First-principles data

Task: estimate the HSE06 on r2SCAN geometries result for a Ga atom (bonded to 4 O; 2.62 Å from the defect) at interstitial H (charge -1; as a hydroxyl; nearest metals Ga at 2.4 Å, Ga at 2.4 Å, Ga at 2.5 Å, Ga at 2.5 Å and Ga at 2.6 Å) in amorphous gallium-zinc oxide (2:1 Ga:Zn) (remark: such values missed their lab check; a learned potential made the glass; metals trap two of the electrons, and in HSE06 such forms are almost never as stable as charge +1).
Answer: ⁷¹Ga quadrupole coupling C_Q (eQV_zz/h) -15.6 MHz

Q: What does scalar-relativistic PBE0 give for an isolated system of one neutral molybdenum atom and one neutral palladium atom (lowest-energy state found, with respect to the isolated atoms) (remark: not checked against measurements)?
A: The interatomic potential at 2.2 Å is -0.891 eV.

Q: What does B2GP-PLYP-D3(BJ)//ωB97X-D3(BJ) give for the Mg(NCO)⁻ + Cl dissociation channel of electron attachment to an isolated MgCl(NCO) molecule (remark: not checked against measurements)?
A: The thermodynamic threshold (T = 0 K) is 3.13 eV.

Q: What does r2SCAN ΔSCF give for interstitial H in diamond-cubic Ge in Fd-3m (at the measured lattice, charge -1, atom: Ge with 1 H at 1.66 Å and 4 Ge at 2.43 to 2.74 Å, 1.7 Å from the defect) (remark: such values missed their lab check; one k-point can split like atoms by about 0.3 eV)?
A: The Ge 2p core-electron binding energy shift (ΔCEBE) relative to the pristine lattice is -0.48 eV, the initial-state contribution to the Ge 2p core-level shift relative to the perfect crystal is -0.53 eV and the screening contribution to the Ge 2p binding-energy shift with respect to the pristine crystal is 0.05 eV.

Task: estimate the rev-vdW-DF2 result for Pt(111) with adsorbed CHCHCHC.
Answer: net Bader charge of the adsorbate -0.17 e, work function change upon adsorption at one adsorbate per 1.29 nm² -0.59 eV and ω_max of the adsorbate (harmonic) 3047 cm^-1

Task: estimate the HSE06 on r2SCAN geometries result for an In atom (neighbours O at 2.07, 2.07, 2.09 and 2.17 Å; nearest metal Zn at 3.00 Å; 1.93 Å from the defect) at an O vacancy (charge +1; the missing O was bonded to 4 In; nearest metals In at 1.9 Å, In at 2.1 Å, In at 2.1 Å, In at 2.5 Å and Zn at 3.2 Å) in amorphous In-Ga-Zn-O (In:Ga:Zn = 5:1:3) (remark: not checked against measurements; a learned potential made the glass; the structure isn't a minimum in HSE06; it may ionize in a larger cell; this method's Ga and In couplings were 30 to 70% too small in two measured radicals; the isotropic part lacks core polarization; this form is never the stable one in HSE06).
Answer: isotropic hyperfine interaction with the indium-115 nucleus 863 MHz, ¹¹⁵In HFCC (smallest-magnitude principal component) 829 MHz, principal ¹¹⁵In hyperfine coupling constant of intermediate magnitude 830 MHz and principal value of A(¹¹⁵In) with the largest magnitude 929 MHz

Q: What does r2SCAN+rVV10 give for the reaction O-H* + O-Hf(C5H5)(NMe2)2* → (O)2Hf(C5H5)(NMe2)* + HNMe2 (later ligand exchange; following O-H* + HfCp(NMe2)3 → O-Hf(C5H5)(NMe2)2* + HNMe2; the grafted Hf is bonded to two O and one OH of the surface) on hydroxylated monoclinic ZrO2(001), with 7.5 bridging OH per nm² (1.07 nm² cell) (remark: not checked against measurements)?
A: The net reaction energy to the desorbed, separated products is 0.91 eV, the overall reaction energy to separated products, best site found is 0.07 eV, the pre-desorption reaction energy (to adsorbed products) is -0.03 eV and the energy required to desorb the gaseous product is 0.94 eV.

Task: estimate the rev-vdW-DF2 result for Hf(NH2)Br adsorbed on Hf/N-terminated HfN(100) (remark: the program warned about an electronic state).
Answer: nitrogen–hydrogen bond length in the adsorbate 1.03 Å

Q: What does PBEsol give for LiNi2Sn in Fm-3m (remark: not checked against measurements; the lattice has imaginary phonons at 295 K in one or more functionals)?
A: The product of bulk resistivity and electron mean free path, ρ₀λ, for constant mean free path is 7.23 ×10⁻¹⁶ Ω m².

Q: What does PBE0-D3(BJ)//ωB97X-D3(BJ) give for the gas-phase bond fission of SnOF2 yielding SnF2 + O (remark: not checked against measurements)?
A: The bond dissociation energy D_0 is 1.82 eV.

Task: estimate the transition-state theory on ωB97M-V//r2SCAN+rVV10 result for the reaction Ru(CO)3(tmm·H)* + H2 → RuH(CO)3(tmm·H)* + H* (with that H on an atom that held the fragment) on O-Ru(CO)3(tmm·H)* on amorphous SiO2 (4.1 OH nm⁻²) formed by chemisorption of Ru(tmm)(CO)3 at a surface O-H site (1.45 nm² supercell, gas pressure 10 Pa) (remark: not checked against measurements; a by-product's leaving isn't counted; a product has no bond to the surface, and might desorb; one patch of a glass that a learned potential made; other bonds change too; the product can fall back, so it assumes a further step that takes 1 s; the slab has a lower form; with estimated vibrations).
Answer: log10(net TOF / s⁻¹) at 150 °C, without competing reactions -12.5, log10(net TOF / s⁻¹) at 250 °C, without competing reactions -9.5, log10(net TOF / s⁻¹) at 350 °C, without competing reactions -7.9 and log10(net TOF / s⁻¹) at 450 °C, without competing reactions -8.1

Task: estimate the optB88-vdW//rev-vdW-DF2 result for COOH* on PhEt-covered Mo(110) (1.7 PhEt nm⁻²) (1.75 nm² cell, PhEt: ethylbenzene) (remark: the same calculation in rev-vdW-DF2 missed its lab check on clean surfaces; the search may have missed a lower arrangement of the layer; the clean surface's cell may differ in width).
Answer: ΔE_ads relative to the clean surface (positive = weaker adsorption) -0.19 eV

Q: What does r2SCAN + a Boltzmann size-effect model give for orthorhombic MgAlSi in Pnma ((010)-oriented single crystal, current direction [100], completely diffuse boundary scattering at the surfaces) (remark: not checked against measurements; its bulk resistivity comes from a calculation that missed its lab check)?
A: The ρ_film (5 nm, 295 K) is 88.2 uOhm cm, the ρ_film (10 nm, 295 K) is 63.1 uOhm cm and the ρ_film (20 nm, 295 K) is 49.2 uOhm cm.

Task: estimate the r2SCAN molecular dynamics result for one impact of a neutral 15 eV He atom on bare W(100) (incident along the normal, on a line that passes 1.45 Å from W at the top and 1.35 Å from W 1.5 Å below the top, slab at 0 K, depths below the host's highest atom, negative above it) (remark: one trajectory, not a mean).
Answer: distance from the impinging particle to its closest neighbor after 243.2 fs of simulation time 1.65 Å

Task: estimate the r2SCAN on HSE06 geometries result for a vacancy of C next to a vacancy of C in 3C-SiC in F-43m (3C polytype, charge +1, spin 1/2, about Cs symmetry, nucleus: Si with 4 C at 1.88 to 1.89 Å, 3.05 Å from the atom with the most spin, mean of 2 alike) (remark: the isotropic part lacks core polarization).
Answer: isotropic HFCC of ²⁹Si -18.2 MHz and ²⁹Si anisotropic HFCC A_aniso (A∥ = A_iso + 2A_aniso) -2.46 MHz

Q: What does r2SCAN give for titanium–silicon divacancy in orthorhombic titanium monosilicide in Pnma (remark: this method missed its lab check on diffusion in compounds; uses lower magnetic states in which it wasn't relaxed)?
A: The migration energy along c, referenced to the lowest-energy metastable state on the migration path is 1.57 eV.

Task: estimate the HISS result for H_i in a-InGaZnO4 (quench rate 270 K/ps) (168-atom cell, configuration 7) (remark: a learned potential made the glass; not checked against measurements).
Answer: +1/-1 charge-state transition level measured downward from the CBM (each charge at its preferred site, non-hydride configurations excluded at -1) -0.59 eV and energy separation E_C − E_T for the +1/-1 transition between the lowest-energy sites of the two charge states -0.49 eV

Q: What does B3LYP-D4/C-PCM with no outer waters give for the monoanion [Zr(H3SiO4)(OH)4(H2O)]⁻ in water solution (distorted octahedral, singlet, ligand bound by 1 O, protonated at O ×3; ligand, in any protonation state: silicate)?
A: The O–H bond length for the most positively charged H is 0.971 Å, the zero-point vibrational energy is 317.4 kJ/mol and the coordination number of the Zr center is 6.

Task: estimate the ωB97M-V//PBE0-D3(BJ) result for the gas-phase reaction Pt(CO)3(PEt3) → Pt(CO)3 + PEt3 (remark: not checked against measurements).
Answer: bond dissociation enthalpy, ΔH_298 119.1 kJ/mol, Δ_rG (298 K, 1 bar) 66 kJ/mol, Δ_rG (500 K, 1 bar) 27 kJ/mol and Δ_rG (700 K, 1 bar) -12 kJ/mol

Task: estimate the RPBE result for Si_i in cubic cobalt monosilicide in P213 (remark: the same calculation in r2SCAN missed its lab check on diffusion in compounds; its lowest form is Si on Co's site plus Co interstitial).
Answer: diffusion energy barrier 0.69 eV, activation enthalpy of diffusion, ΔH_f + ΔH_m, at stoichiometry and 300 °C 6.51 eV, E_m relative to the lowest metastable minimum on the path 0.16 eV and energy of the migration saddle point above the unreconstructed defect configuration 0.17 eV

Q: What does harmonic transition-state theory on rev-vdW-DF2 give for the reaction Hacac* → acac* + H* on Al/Sc-terminated Al3Sc(111) (Hacac: acetylacetone (enol), acac: acetylacetonate) (remark: this method missed its lab check on barriers)?
A: The lg(k_fwd/s⁻¹) at 200 °C is 9.6, the lg(k_fwd/s⁻¹) at 300 °C is 10.1, the lg(k_fwd/s⁻¹) at 400 °C is 10.4, the log10(k_rev/s⁻¹) at 300 °C, per site at unit coverages is -1.5 and the log10 of the reaction probability per gas-surface collision at 300 °C is 0.0.

Q: What does rev-vdW-DF2 give for Mo(HCl)(NH2)Cl4 adsorbed on Mo/N-terminated β-Mo2N(001) (remark: this method missed its lab check; some starts fell apart, so it may be short-lived)?
A: The energy of formation from Mo(s), HCl(g), NH3(g) and H2(g) is -4.68 eV.

Q: What does ωB97M-V//r2SCAN+rVV10 give for EtOH adsorbed on bare α-Al2O3(0001) (undissociated, 0.73 molecules/nm²)?
A: The adsorption energy (negative if bound) is -1.76 eV.

Q: What does ωB97M-V without VV10//ωB97X-D3(BJ) give for gaseous MnH (name: manganese monohydride) (remark: a ground state's spin is unsure)?
A: The permanent dipole moment is 1.16 D.

Task: estimate the rev-vdW-DF2 result for EtNH2 adsorbed on bare Ru(0001) (undissociated, 0.99 molecules/nm²).
Answer: shortest adsorbate–surface N–Ru distance 2.20 Å

Task: estimate the DD-PBE0 on HSE06 geometries result for As_Ga in ZB gallium arsenide (charge +1, spin 1/2, about Td symmetry, nucleus: As with 4 Ga at 2.45 to 2.46 Å, 3.94 Å from the atom with the most spin, mean of 12 alike) (remark: the isotropic part lacks core polarization).
Answer: isotropic part of the ⁷⁵As hyperfine interaction 20.3 MHz and axial hyperfine interaction parameter b for ⁷⁵As (where A∥ = a + 2b) 3.08 MHz

Task: estimate the r2SCAN+rVV10 result for Ca-doped polar orthorhombic HfO2 (Pca2₁) with Ca on 3.12% of cation sites and charge-compensating vacancies on 1.56% of O sites (ε_xx = ε_yy = -3% referred to the polar phase's (001) plane, this phase's own lowest-energy orientation, one SQS realization, Hf31CaO63).
Answer: mean net Bader charge of Ca 1.57 e, mean net Bader charge of Hf 2.72 e and mean net Bader charge of O -1.36 e

Q: What does rev-vdW-DF2 give for Rh(111) with adsorbed CH3NCH?
A: The net Bader charge of the adsorbate is -0.26 e, the work function change upon adsorption at one adsorbate per 1.01 nm² is -0.84 eV and the ω_max of the adsorbate (harmonic) is 3015 cm^-1.

Task: estimate the HSE06 result for a Si atom (bonded to 4 N at 1.69 to 1.76 Å; 4.6 Å into the amorphous Si3N4 from the interface) in a stack of GaN(1-100) with an overlayer of Si3N4 (remark: one small model of the interface).
Answer: IAO atomic charge of silicon in the electronic ground state 1.49 e

Q: What does CCSD(T)//ωB97X-D3(BJ) give for gaseous RhF(NH2) (name: amidofluororhodium) (remark: not checked against measurements)?
A: The VDE (anion) is 2.30 eV.

Task: estimate the r2SCAN result for a Ga atom (bonded to 4 O; 3.49 Å from the defect) at an O vacancy holding one H (charge +1; as H on metal; the missing O was bonded to 2 Ga and 2 Zn; nearest metals Ga at 1.8 Å, Ga at 2.3 Å, Zn at 2.3 Å, Zn at 2.5 Å and Zn at 3.2 Å) in amorphous In-Ga-Zn oxide (In:Ga:Zn = 1:3:6) (remark: not checked against measurements; a learned potential made the glass; without the cell's charged background, about 0.2 eV higher per unit of positive charge; with the core hole its sign may differ).
Answer: initial-state ΔBE(Ga 1s) vs. the Ga mean in the defect-free film 0.31 eV and ΔE_B(Ga 1s, initial state) with respect to the same site in the defect-free cell -0.11 eV

Q: What does PBEsol give for L12 NbRu3 (remark: not checked against measurements)?
A: The electron-phonon coupling constant λ is 0.752, the λ_tr is 0.723 and the ω_log is 18.1 meV.